NiSi2 (Fm-3m), +1.5% biaxial strain in the (001) plane / WC / theoretical E_gap 0.00 eV
Cd3SeTe2 (I-4m2, No. 119), at p = 3 GPa / bond-order (force field) / volume 29.6 Å^3/atom
ZnSiN2 (P3m1), +0.75% biaxial strain in the (0001) plane / DFT-PBE / theoretical E_gap 0.55 eV
WMo2S6, freestanding sheet, isotropic in-plane strain of +2.4% / DFT-PBEsol / theoretical smallest valence-to-conduction band gap at the same k-point 1.550 eV